DFT results

Compound; System; Functional; Remark; q_Bader(attacked Mg) [e]; Bader effective charge of the departing O atom [e]
CaMgSi₂O₆ with an amorphous structure; reaction Mg-O + NH3 → Mg-NH2 + H-O of one molecule with one Mg-O bond, at one 1.99 Å bond picked as typical, with the attacked Mg bonded to 5 O, and the leaving O to 1 Si, 1 Mg and 1 Ca at angles of 101° and 114° to the bond, before the molecule comes; r²SCAN+rVV10; a learned potential made the glass; 1.69; -1.61